{"formula": "LiCd2Br2Cl3", "sg": "P3m1", "xc": "r2SCAN", "electronic part of the relative permittivity (εel)": 3.26}
{"formula": "La2SiCl2", "sg": "R-3m", "xc": "r2SCAN, of the electrons alone", "n_max − n_min": 1.773, "index of refraction (n)": 3.308}